First-principles data

Within HSE06+D3, orthorhombic iodine monobromide (IBr) [Pnma] is found to have a frequency of the most intense IR-active phonon with the HSE06 hybrid functional of 227 cm-1, a HSE06 IIR of the most intense line of 64 km/mol per formula unit, a summed intensity of all IR-active modes per unit volume with the HSE06 hybrid functional of 2.27 km/mol per Å³, a HSE06-calculated ratio of the strongest infrared line's strength to the summed strength of all lines of 41 % and a frequency of the highest optical mode at Γ calculated with the HSE06 hybrid functional, neglecting LO–TO splitting of 235 cm-1.